Computed values

[r2SCAN+rVV10] non-crystalline As2Se3, reaction Se-Se + H2 → Se-H + H-Se of one molecule with one Se-Se bond, at one 2.37 Å bond picked for a low product, with the attacked Se bonded to 1 Se and 1 As, and the leaving Se to 1 Se and 1 As at an angle of 97° to the bond (remark: a learned potential made the glass): zero-point correction to the energy of the molecule beside the bond before it reacts (relative to the free gas and the empty glass) = 0.10 eV, zero-point correction to the reaction energy (from the free gas and the empty glass) = 0.11 eV
[PBEsol ΔSCF on r2SCAN+rVV10 geometries] (-111)-oriented monoclinic ZrO2 after surface hydroxylation (4.5 × 10¹⁴ OH/cm² in bridging sites), N atom (bonded to H and 2 C, and to Zr of the surface) of intact adsorbed HNMe2, coverage 0.75 × 10¹⁴ cm⁻² (remark: its lab check passed, but had no case like this): core-level N 1s binding energy (from the vacuum level of the adsorbate-free surface, calibrated to one measured line) = 404.66 eV
[r2SCAN ΔSCF] amorphous In-Ga-Zn-O (In:Ga:Zn = 2:3:1), no defects (remark: such values missed their lab check; a learned potential made the glass): change in the mean binding-energy difference O 1s less Ga 2p (relative to crystalline β-Ga2O3, mean over 8 quenched samples) = -0.24 eV, change in the mean binding-energy difference O 1s less Ga 2p (relative to crystalline β-Ga2O3, lowest of 8 quenched samples) = -0.36 eV, change in the mean binding-energy difference O 1s less Ga 2p (relative to crystalline β-Ga2O3, highest of 8 quenched samples) = -0.15 eV, scatter (1σ) of the change in the mean binding-energy difference O 1s less Ga 2p (over 8 quenched samples) = 0.07 eV, change in the mean binding-energy difference O 1s less In 3d (relative to crystalline In2O3, mean over 8 quenched samples) = 0.18 eV, change in the mean binding-energy difference O 1s less In 3d (relative to crystalline In2O3, lowest of 8 quenched samples) = 0.04 eV
[r2SCAN on HSE06 geometries] 4H-SiC, substitutional vanadium impurity at the Si site, 4H polytype, charge 0, spin 1/2, on the quasi-cubic site of Si, about Cs symmetry, nucleus: C with 3 Si at 1.86 to 1.89 Å and 1 V at 1.95 Å, 1.95 Å from the atom with the most spin, mean of 3 alike: net spin on the atom (in its Voronoi cell) = -0.012 electrons